With r2SCAN, we obtain for Ge4La2Pt3Sn (No. 115) a small-sphere absorption in water over the 400–700 nm range of 14 μm²/μm³ and a small-sphere absorption in water over the 700–1350 nm range of 5.8 μm²/μm³.

Calculations on AuSi3SrY (No. 69) with r2SCAN yield a N(EF) of 0.37 per eV per atom.

Calculations on CoLi3Mn2O6 (No. 5) with r2SCAN+U yield a net spin moment of 0.0 μB per atom.

With r2SCAN, we obtain for Pd8Zn2In (Immm) a n(Pd 4d) per atom summed over filled states of 9.4, a barycentre of the filled part of the Pd 4d band referenced to the Fermi energy of -2.42 eV, a n(Zn 3d) per atom summed over filled states of 10, a barycentre of the filled part of the Zn 3d band referenced to the Fermi energy of -6.89 eV, a n(In 5s) per atom summed over filled states of 1.1 and a barycentre of the filled part of the In 5s band referenced to the Fermi energy of -6.22 eV.